First-principles data

CaF₂ (111) surface, reaction Ca* + 2 F* + CH4(g) → Ca vacancy + CaF(CH3)(g) + HF(g) at a top Ca atom (originally bonded to 7 F), surface area of 1.52 nm² per cell | r2SCAN+rVV10 (remark: this method missed its lab check on which materials etch) | overall reaction energy per atom removed 9.33 eV
non-crystalline AlOF, reaction Al* + 3 F* + HNMe2(g) → Al vacancy + AlF2(NMe2)(g) + HF(g) at a top Al atom (originally bonded to 4 F and 2 O), reconstructed surface, 1.39 nm² cell | rev-vdW-DF2//r2SCAN+rVV10 (remark: r2SCAN+rVV10 missed its lab check on which materials etch; one site of one small amorphous model) | overall reaction energy per atom removed 5.51 eV
fluorinated anatase TiO₂(101) surface bearing 10.3 F per nm², reaction Ti* + 4 F* + Sn(acac)2(g) → Ti vacancy + TiF3(acac)(g) + SnF(acac)(g) at a top Ti atom (originally bonded to 4 O and 2 F), surface area of 1.16 nm² per cell | r2SCAN+rVV10 (remark: this method missed its lab check on which materials etch) | overall reaction energy per atom removed 3.33 eV
SnF4(001), reaction Sn* + 4 F* + 2 HCl(g) → Sn vacancy + SnF2Cl2(g) + 2 HF(g) at a top Sn atom (originally bonded to 6 F), 1.65 nm² cell | rev-vdW-DF2//r2SCAN+rVV10 (remark: r2SCAN+rVV10 missed its lab check on which materials etch) | overall reaction energy per atom removed 2.48 eV
ZrF₄(1̄11) in the β phase, reaction Zr* + 4 F* + Sn(acac)2(g) → Zr vacancy + ZrF3(acac)(g) + SnF(acac)(g) at a top Zr atom (originally bonded to 6 F), surface area of 1.80 nm² per cell | rev-vdW-DF2//r2SCAN+rVV10 (remark: r2SCAN+rVV10 missed its lab check on which materials etch) | overall reaction energy per atom removed 1.64 eV
crystalline BaF₂ (Fm-3m), etch reaction BaF2(s) + Hacac(g) → BaF(acac)(g) + HF(g) | HSE06-D3(BJ)//r2SCAN+rVV10 (remark: only r2SCAN+rVV10 has a lab check's verdict) | overall reaction energy per atom removed 3.71 eV
fluorinated α-phase Al₂O₃(0001) with 10.2 F per square nanometre, reaction Al* + 3 F* + 2 H(Me2amd)(g) → Al vacancy + AlF(Me2amd)2(g) + 2 HF(g) (Me2amd = N,N'-dimethylacetamidinate) at a top Al atom (originally bonded to 3 F and 3 O), reconstructed surface, 1.37 nm² cell | rev-vdW-DF2//r2SCAN+rVV10 (remark: r2SCAN+rVV10 missed its lab check on which materials etch; the starting site has a lower form; the surface has many rebuilt forms, and lower ones may exist) | overall reaction energy per atom removed 4.27 eV
bixbyite-structure In₂O₃(111) fluorinated to 3.4 F per nm², reaction In* + 3 F* + HCOOH(g) → In vacancy + InF2(HCOO)(g) + HF(g) at a top In atom (originally bonded to 3 O and 3 F), surface area of 1.78 nm² per cell | RPBE//r2SCAN+rVV10 (remark: r2SCAN+rVV10 missed its lab check on which materials etch) | overall reaction energy per atom removed 3.45 eV
crystalline HfF₄ (C2/c), etch reaction HfF4(s) + 3 C2H6(g) → HfF(C2H5)3(g) + 3 HF(g) | rev-vdW-DF2//r2SCAN+rVV10 (remark: only r2SCAN+rVV10 has a lab check's verdict) | overall reaction energy per atom removed 9.26 eV
fluorinated wurtzite ZnO(10-10), with 11.9 F per nm², reaction Zn* + 2 F* + 2 Si(CH3)3(OCH3)(g) → Zn vacancy + Zn(OCH3)2(g) + 2 SiF(CH3)3(g) at a top Zn atom (originally bonded to 4 F and 1 O), 1.34 nm² cell | ωB97M-V//r2SCAN+rVV10 (remark: r2SCAN+rVV10 missed its lab check on which materials etch; the surface is metastable, as it has a lower form) | overall reaction energy per atom removed 2.47 eV
LaF3(0001), reaction La* + 3 F* + 3 HNMe2(g) → La vacancy + La(NMe2)3(g) + 3 HF(g) at a top La atom (originally bonded to 9 F), 1.33 nm² cell | HSE06-D3(BJ)//r2SCAN+rVV10 (remark: r2SCAN+rVV10 missed its lab check on which materials etch) | overall reaction energy per atom removed 10.22 eV
crystalline CoCl₂ (R-3m), etch reaction CoCl2(s) + 2 CH3CN(g) → CoCl2(CH3CN)2(g) | r2SCAN+rVV10 | overall reaction energy per atom removed 0.33 eV
InF3(01-12), reaction In* + 3 F* + 3 Si(CH3)3(OCH3)(g) → In vacancy + In(OCH3)3(g) + 3 SiF(CH3)3(g) at a top In atom (originally bonded to 6 F), 1.17 nm² cell | ωB97M-V//r2SCAN+rVV10 (remark: r2SCAN+rVV10 missed its lab check on which materials etch) | overall reaction energy per atom removed 4.42 eV
HfF₄ (100) surface, reaction Hf* + 4 F* + Sn(acac)2(g) → Hf vacancy + HfF3(acac)(g) + SnF(acac)(g) at a top Hf atom (originally bonded to 6 F), surface area of 1.52 nm² per cell | RPBE//r2SCAN+rVV10 (remark: r2SCAN+rVV10 missed its lab check on which materials etch) | overall reaction energy per atom removed 0.29 eV
MgCl₂ (101̄4) surface, reaction Mg* + 2 Cl* + PEt3(g) → Mg vacancy + MgCl2(PEt3)(g) at a top Mg atom (originally bonded to 5 Cl), surface area of 1.56 nm² per cell | RPBE//r2SCAN+rVV10 (remark: not checked against measurements) | overall reaction energy per atom removed 1.04 eV
crystalline ZnF₂ (P42/mnm), etch reaction ZnF2(s) + HCl(g) → ZnFCl(g) + HF(g) | r2SCAN+rVV10 | overall reaction energy per atom removed 2.18 eV
amorphous GaF3, reaction Ga* + 3 F* + 2 Hacac(g) → Ga vacancy + GaF(acac)2(g) + 2 HF(g) at a top Ga atom (originally bonded to 5 F), 1.39 nm² cell | r2SCAN+rVV10 (remark: this method missed its lab check on which materials etch; one site of one small amorphous model) | overall reaction energy per atom removed 1.97 eV
non-crystalline AlF₃, reaction Al* + 3 F* + 2 Hacac(g) → Al vacancy + AlF(acac)2(g) + 2 HF(g) at a top Al atom (originally bonded to 5 F), surface area of 1.39 nm² per cell | RPBE//r2SCAN+rVV10 (remark: r2SCAN+rVV10 missed its lab check on which materials etch; one site of one small amorphous model) | overall reaction energy per atom removed 1.91 eV
CuCl2(001), reaction Cu* + 2 Cl* + DME(g) → Cu vacancy + CuCl2(DME)(g) (DME = 1,2-dimethoxyethane) at a top Cu atom (originally bonded to 4 Cl), 1.67 nm² cell | rev-vdW-DF2//r2SCAN+rVV10 (remark: not checked against measurements; a lower magnetic state may exist; its electronic state is in doubt) | overall reaction energy per atom removed 2.02 eV
bixbyite-structure Y₂O₃(111) fluorinated to 3.1 F per nm², reaction Y* + 3 F* + 2 Sn(acac)2(g) → Y vacancy + YF(acac)2(g) + 2 SnF(acac)(g) at a top Y atom (originally bonded to 3 O and 3 F), surface area of 1.94 nm² per cell | ωB97M-V//r2SCAN+rVV10 (remark: r2SCAN+rVV10 missed its lab check on which materials etch) | overall reaction energy per atom removed 7.36 eV
SnO₂(110) (rutile, fluorinated, F coverage 9.3 nm⁻²), reaction Sn* + 4 F* + 3 SiCl4(g) → Sn vacancy + SnFCl3(g) + 3 SiFCl3(g) at a top Sn atom (originally bonded to 5 O and 1 F), surface area of 1.29 nm² per cell | RPBE//r2SCAN+rVV10 (remark: r2SCAN+rVV10 missed its lab check on which materials etch; sensitive to the slab's thickness) | overall reaction energy per atom removed 0.22 eV
MnCl₂ (101̄4) surface, reaction Mn* + 2 Cl* + CO(g) → Mn vacancy + MnCl2(CO)(g) at a top Mn atom (originally bonded to 5 Cl), surface area of 1.58 nm² per cell | HSE06-D3(BJ)//r2SCAN+rVV10 (remark: not checked against measurements) | overall reaction energy per atom removed 2.67 eV
crystalline Ga₂O₃ (C2/m), etch reaction 1/2 Ga2O3(s) + 3 Hhfac(g) → Ga(hfac)3(g) + 1.5 H2O(g) | r2SCAN+rVV10 | overall reaction energy per atom removed -0.39 eV
surface-chlorinated monoclinic HfO₂(1̄11) (Cl coverage: 9.2 atoms/nm²), reaction Hf* + 4 Cl* + 3 CH4(g) → Hf vacancy + HfCl(CH3)3(g) + 3 HCl(g) at a top Hf atom (originally bonded to 4 O and 3 Cl), surface area of 1.31 nm² per cell | RPBE//r2SCAN+rVV10 (remark: r2SCAN+rVV10 missed its lab check on which materials etch; includes the strain of a crowded layer; may include a rearrangement of the surface) | overall reaction energy per atom removed 3.92 eV